First-principles data

compound; symmetry; case; method; remark; result
hafnium zirconium oxide HfZrO4; #7; pair made of Hf-site Ta and H at an interstitial site (Ta_Hf–H_i), net spin 0 μB at charge -2 and 1 μB at charge -3; DD-r2SCAN; such barriers missed their lab check, and real ones can be far lower; Marcus barrier height for electron trapping at the defect with charge -2 0.00 eV
wurtzite AlN; #186; Al antisite on the N site (AlN), net spin 0 μB at charge +4 and 1 μB at charge +3; DFT (r2SCAN); "the same atoms are lower as another defect; one charge is never the lowest (negative U); an unsure charge correction; one vibration describes it poorly; such barriers missed their lab check, and real ones can be far lower"; "Marcus barrier height for electron trapping at the defect with charge +4 0.60 eV; classical thermal barrier for hole capture from the 1D configuration-coordinate model, starting charge state +3 0.11 eV; Marcus hole-capture barrier, q = +3 0.08 eV"